Within DFT-PBEsol, a neutral vacancy on the zirconium sublattice (V_Zr) in SrZrAs2 [R-3m] (28-atom simulation cell) is found to have a density of states within about 0.4 eV of the Fermi level of 0.417 states/eV per atom.
Within optB88-vdW, the (100) surface of SnSi2CGe2 [Imm2] (7.2 Å film) (remark: doubtful: it includes the strain energy of another functional's geometry) is found to have a surface energy of 0.94 J/m².
Within RPBE, a (10-10)-oriented Sc2GaN3 surface [P-3m1] (d_slab = 10.8 Å) (remark: doubtful: it includes the strain energy of another functional's geometry) is found to have a surface energy of 2.62 J/m².
Within DFT-PBEsol, AsP2N5 [Cm] is found to have a volume of 10.1 Å³ per atom.
A sheet of TiS2 [P63/mmc] (3 layers) was studied in rVV10, where its electron affinity equals 6.23 eV.
CSi2 [C2/m] was studied in DFT (LDA), where its density of states within about 0.2 eV of the Fermi level equals 0.194 states/eV per atom.
Within revPBE, a neutral platinum antisite on the scandium site (Pt_Sc) in half-Heusler ScPtSb [F-43m] (vs. pure elements, 24 atoms/cell) (remark: doubtful: it includes the strain energy of another functional's geometry) is found to have a formation energy of 4.16 eV.
Within DFT-PBE, a copper-for-zinc substitution (Cu_Zn) (site 3 of 3) in MgHg2Zn3S6 [Cm] (1-in-6 replacement) is found to have a substitution energy of 1.69 eV.